Calculated properties

At the r²SCAN level, BaAu2P4 (space group I4/mmm, #139) shows a ρ_ab (phonon-limited, 300 K) of 199.4 μΩ·cm, an e-ph resistivity at 300 K (I ∥ c) of 76.72 μΩ·cm, a λ_e-ph of 1.023 and an electron mean free path at 300 K of 4.053 nm.